MoSCl3 (space group P-1), oxygen dopant on a chlorine site (O_Cl) (site 2 of 3), site fraction 1/24 by LDA → net spin moment of the cell 7 μB, largest spin moment on one atom 0.910 μB
LiCaUF8 (space group I-4), neutral vacant fluorine site (Va_F) (3-fold site), supercell of 33 atoms by PBEsol → net spin moment of the cell 4 μB, largest spin moment on one atom 1.184 μB
LiCd2AlSe4 (space group I-4), lead dopant on an aluminum site (Pb_Al), site fraction 1/5 by r2SCAN+rVV10 → net spin moment of the cell 1 μB, largest spin moment on one atom 0.141 μB
Si2N2O (space group Cmc21), Cd substituting for Si, 1 in 16 by r2SCAN → net spin moment of the cell 2 μB, largest spin moment on one atom 0.505 μB
YVO4 (space group I41/amd), sodium dopant on an yttrium site (Na_Y), site fraction 1/6 by PBEsol → net spin moment of the cell 2.001 μB, largest spin moment on one atom 0.138 μB
NaMoTl2F6 (space group Fm-3m), lead dopant on a thallium site (Pb_Tl), site fraction 1/6 by r2SCAN+rVV10 → net spin moment of the cell 9.908 μB, largest spin moment on one atom 1.972 μB
TiO2 (space group P3121), Cl substituting for O, 1 in 18 by r2SCAN → net spin moment of the cell 0.990 μB, largest spin moment on one atom 0.323 μB
In2CrAlO6 (space group R3), mercury dopant on an aluminum site (Hg_Al), site fraction 1/4 by HSE06 → net spin moment of the cell 11 μB, largest spin moment on one atom 2.620 μB